Simulation summary

compound & symmetry & system & method & remark & result \\
\hline
AlSb & F$\bar{4}$3m & (110) antiphase boundary, free-hole density of 2×10²⁰ /cm³ & HSE06 on r2SCAN geometries & not checked against measurements; the cell has little or no gap & planar fault energy 407 mJ/m² \\
Cu & Fm$\bar{3}$m & ISF lying in the (111) plane, biaxially compressed by 2% in the plane & RPBE on r2SCAN geometries & not checked against measurements & planar fault energy 34.8 mJ/m² \\
ZnS & F$\bar{4}$3m & ISF lying in the (111) plane, ε$_{zz}$ = +3% (z ∥ plane normal), enthalpy at the corresponding fixed σ$_{zz}$ & r²SCAN & not checked against measurements & planar fault energy 6.2 mJ/m² \\
V & Im$\bar{3}$m & CTB on (112), with in-plane displacement from the ideal configuration, biaxial strain ε$_{∥}$ = +2% & PBEsol on r2SCAN geometries & not checked against measurements & planar fault energy 225 mJ/m² \\
MoSi$_{2}$ & I4/mmm & (110) stacking fault, rigid-body shift (1/4)[1$\bar{1}$1] & PBEsol on r2SCAN geometries & the same calculation in r2SCAN missed its lab check & planar fault energy 291 mJ/m² \\
InN & P6$_{3}$mc & intrinsic I$_{1}$ fault on the (0001) plane, free-hole density of 10×10²⁰ /cm³ & HSE06 on r2SCAN geometries & not checked against measurements; the cell has little or no gap & planar fault energy 49.4 mJ/m² \\
AlAs & F$\bar{4}$3m & CTB on (111), rotational twin, n-type, carrier concentration 2×10^20 cm^-3 & r²SCAN & not checked against measurements & planar fault energy 16.5 mJ/m² \\
SiC & P6$_{3}$mc & (4,2) single Shockley-type stacking fault on (0001), 6H stacking, Zhdanov sequence taken in the direction of the Si face, hole density of 10×10²⁰ /cm³ in the valence band & PBEsol on r2SCAN geometries & not checked against measurements & planar fault energy 2.5 mJ/m² \\
Sc & P6$_{3}$/mmc & T2-type planar fault (I3) lying on (0001) & r²SCAN & not checked against measurements & planar fault energy 183 mJ/m²; unrelaxed fault energy 188 mJ/m² \\
Rh & Fm$\bar{3}$m & four-layer ABAB-stacked (hexagonal) inclusion on (111), two-interface total & RPBE on r2SCAN geometries & not checked against measurements & planar fault energy 401 mJ/m² \\
Mg & P6$_{3}$/mmc & intrinsic I$_{1}$ fault on the (0001) plane & LDA on r2SCAN geometries & not checked against measurements & planar fault energy 18.7 mJ/m² \\
W & Im$\bar{3}$m & CTB on (112), ε$_{zz}$ = +3% (z ∥ plane normal), enthalpy at the corresponding fixed σ$_{zz}$ & RPBE on r2SCAN geometries & not checked against measurements & planar fault energy 556 mJ/m² \\
InP & F$\bar{4}$3m & four-layer ABAB-stacked (hexagonal) inclusion on (111), two-interface total & r²SCAN & not checked against measurements & planar fault energy 41.4 mJ/m²; unrelaxed fault energy 42.1 mJ/m² \\
intrinsic stacking fault on (111) in a random diamond-cubic Ge0.833Sn0.167 alloy & - & unsegregated & r²SCAN & this method missed its lab check & planar fault energy 69.8 mJ/m² \\
GaP & F$\bar{4}$3m & CTB on (111), ortho-twin, ε$_{⊥}$ = −3%, work term at constant σ$_{⊥}$ included & r²SCAN & not checked against measurements & planar fault energy 32.2 mJ/m² \\
GaAs & F$\bar{4}$3m & (110) antiphase boundary, laterally shifted from the ideal geometry, n = 10×10²⁰ cm⁻³ & PBEsol on r2SCAN geometries & not checked against measurements & planar fault energy 391 mJ/m² \\
I2 stacking fault on (0001) in a random wurtzite Al0.833Y0.167N alloy & - & unsegregated & HSE06 on r2SCAN geometries & the same calculation in r2SCAN missed its lab check; one plane may not have kept its fault & planar fault energy 347 mJ/m² \\
Si & Fd$\bar{3}$m & ISF lying in the (111) plane, ε$_{zz}$ = +3% (z ∥ plane normal), enthalpy at the corresponding fixed σ$_{zz}$ & HSE06 on r2SCAN geometries & not checked against measurements & planar fault energy 33.9 mJ/m² \\
InAs & F$\bar{4}$3m & CTB on (111), rotation twin, p = 10×10²⁰ cm⁻³ & LDA on r2SCAN geometries & not checked against measurements & planar fault energy 17.4 mJ/m² \\
Au & Fm$\bar{3}$m & ISF lying in the (111) plane, short supercell & r²SCAN & this method missed its lab check on alloys & planar fault energy 30.5 mJ/m² \\
IrAl & Pm-3m & antiphase boundary on (110), with a shift of 1/2[1-11], after sliding sideways from the ideal structure, under 2% compressive biaxial strain in the plane & PBEsol on r2SCAN geometries & the same calculation in r2SCAN missed its lab check & planar fault energy 467 mJ/m² \\
BAs & F$\bar{4}$3m & ISF lying in the (111) plane, n = 2×10²⁰ cm⁻³ & LDA on r2SCAN geometries & not checked against measurements & planar fault energy 35.0 mJ/m² \\
Pt & Fm-3m & coherent twin boundary on (111) & PBEsol on r2SCAN geometries & not checked against measurements & planar fault energy 155 mJ/m² \\
GaN & P6$_{3}$mc & intrinsic I$_{2}$ fault on the (0001) plane, short supercell & r²SCAN & this method missed its lab check on alloys & planar fault energy 51.5 mJ/m² \\